Simulation summary

DFT (r2SCAN) predicts that B on Si's site with added H near the interface of nitrided SiO2 on the polar faces of 4H-SiC (nitrided SiO₂/4H-SiC interface 1 (Si face, (0001)), 3.7 Å into the 4H-SiC) (remark: one site in one model; this method missed its lab check) has a C-H bond distance, charge state 0 of 1.108 Å, a harmonic C-H stretch wavenumber, charge state 0 of 2856 cm^-1, a fundamental C-H stretch frequency (anharmonic), charge state 0 of 2711 cm^-1, a harmonic ν̃(C–D) for defect charge 0 of 2097 cm^-1 and a C-D stretch frequency including anharmonicity, defect charge 0 of 2018 cm^-1.